Computed values

tetragonal HfTiCu2Ge2 (I4mm) by DFT (PBEsol) -> formation energy per atom -0.53 eV/atom
ZrSn2S3Se3 (Cm), sheet, 1 layer by rev-vdW-DF2 -> formation energy per atom -0.68 eV/atom
WS2 (P63/mmc), sheet, 1 layer by PET-OMat-S+D3(BJ) (machine-learned potential) -> formation energy per atom -0.86 eV/atom
TiAu4 (I4/m) by DFT (PBEsol) -> formation energy per atom -0.33 eV/atom